With DFT-PBEsol, we obtain for ZnSiO3 ilmenite (+2% biaxial strain in (10-10), no Poisson relaxation) (remark: doubtful) a harmonic mean of the directional hole effective masses of 2.014 mₑ.

With vdW-DF-cx, we obtain for orthorhombic NaHCl2 in Pnnm, No. 58 (+4.5% strain applied along the [010] axis) (remark: doubtful) a harmonic mean of the directional hole effective masses of 1.868 mₑ.

With DFT (r2SCAN), we obtain for rhombohedral MgInAsSe in R3m, No. 160 a harmonic mean of the directional hole effective masses of 0.183 mₑ, a VRH shear modulus G of 22.49 GPa, an E_VRH of 59.08 GPa, a C11 of 93.19 GPa and a C12 of 39.01 GPa.

With DFT (r2SCAN), we obtain for Li4ZnP2 in R-3m a harmonic mean of the directional hole effective masses of 0.652 mₑ.

Calculations on chalcostibite CuSbS2 (-3.6% [010] uniaxial strain, lateral dimensions fixed) with DFT-PBEsol yield a harmonic mean of the directional hole effective masses of 0.768 mₑ, an E_strain of 10.07 meV/atom and a σ (uniaxial, tension positive) of -4.493 GPa.

With DFT-PBEsol, we obtain for tetragonal Li2MgCdP2 in P-4m2, No. 115 a harmonic mean of the directional hole effective masses of 0.278 mₑ, a VRH shear modulus G of 41.27 GPa, an E_VRH of 100.2 GPa, a C11 of 115.7 GPa and a C12 of 28.67 GPa.

With DFT (r2SCAN), we obtain for rhombohedral TlAgMnSnI6 in R3, No. 146 a harmonic mean of the directional hole effective masses of 0.688 mₑ, a maximum atom-resolved spin moment of 4.475 μB and a 50th-percentile optical transition energy of 4.839 eV.

With BLYP+D3, we obtain for cubic K3SbO4 in P-43n, No. 218 (-4.5% (001) biaxial strain) (remark: doubtful) a harmonic mean of the directional hole effective masses of 4.746 mₑ.

With DFT (r2SCAN), we obtain for rhombohedral Al5PSb4 in R3m, No. 160 (+1% (0001) biaxial strain) a harmonic mean of the directional hole effective masses of 0.224 mₑ, an E_strain of 2.214 meV/atom and an average in-plane normal stress (+ tensile, − compressive) of 1.266 GPa.

With DFT (LDA), we obtain for C24H12Cl6 in P-1 (remark: doubtful) a harmonic mean of the directional hole effective masses of 3.542 mₑ.

Calculations on orthorhombic Ag2MgSnS4 in Ama2, No. 40 with DFT-PBEsol (remark: doubtful: the gap is so narrow that the bands may be inverted) yield a harmonic mean of the directional hole effective masses of 0.247 mₑ.

Calculations on NaLaRuH6 in F-43m with DFT (r2SCAN) yield a harmonic mean of the directional hole effective masses of 3.125 mₑ.